Computed values

RPBE ΔSCF on r²SCAN+rVV10 geometries run on TiN(111), with a full layer of O in the places of the next N, and H on one O in three, Ti atom (bonded to 4 Cl, and to O of the surface) of intact adsorbed TiCl4, coverage 1.08 per nm² (remark: not checked against measurements; an idealized termination; less sure for a transition metal in a compound) finished: Ti 2p3/2 CLS relative to Ti coordinated to 4 Cl in an isolated TiCl₄ molecule, with the pre-adsorption surface work function added = -5.24 eV
PBEsol ΔSCF on r²SCAN+rVV10 geometries run on clean C54-TiSi₂(001) slab, surface Ti atom (bonded to 8 Si, and to N of the adsorbate; level with the adsorbate-free surface's top heavy atom) beside intact adsorbed N2H4, surface coverage 0.64 nm⁻² (remark: its lab check passed, but had no case like this; the thin slab distorts; the surface is metastable, as it has a lower form) finished: Ti 2p3/2 binding energy shift relative to the substrate peak = 0.59 eV
r²SCAN ΔSCF on r²SCAN+rVV10 geometries run on pristine anatase TiO₂(101), surface Ti atom (bonded to 5 O, and to Cl of the adsorbate; 0.5 Å below the adsorbate-free surface's top heavy atom; one of 3 alike) beside the adsorbed product of the step HfCl3* → HfCl2* + Cl* (earlier: HfCl4 dissociates at its bond to Cl), surface coverage 0.86 nm⁻² (remark: its lab check passed, but had no case like this; the product may have lower forms; less sure for a transition metal in a compound) finished: Ti 2p3/2 binding energy shift relative to the substrate peak = -0.27 eV, Ti 2p3/2 XPS shift due to initial-state effects, measured from the substrate's own peak = -0.32 eV, final-state component of the Ti 2p3/2 CLS (referenced to the substrate line) = 0.05 eV